Calculated properties

Calculations on 4H-SiC (P63mc) with a substitutional In concentration of 1.0×10²¹/cm³ (2.08% of C lattice sites) (charge-neutral periodic doping, hexagonal site bonded to 4 silicon atoms, cell fixed to the undoped r2SCAN lattice, dopant site symmetry 3m, no spin-orbit interaction) with LAK on r2SCAN geometries (remark: not checked against measurements; another form is close in energy, and other methods may prefer it) yield a calculated mean energy of the lowest minority-spin impurity band in the gap (above the valence band edge) of 1.41 eV, a calculated bottom of the lowest minority-spin impurity band in the gap (above the valence band edge) of 1.36 eV, a calculated top of the lowest minority-spin impurity band in the gap (above the valence band edge) of 1.43 eV, a filling of the lowest minority-spin impurity band in the gap of 100 %, a share on In of the lowest minority-spin impurity band in the gap of 31 % and a share on In's neighbors of the lowest minority-spin impurity band in the gap of 27 %. With rev-vdW-DF2, we obtain for interstitial carbon just below the tungsten (110) surface (1.8 C nm⁻², minimum-energy subsurface site no deeper than 2.15 Å) a largest displacement of a host atom of 0.68 Å and a strain energy of the host lattice of 1.76 eV.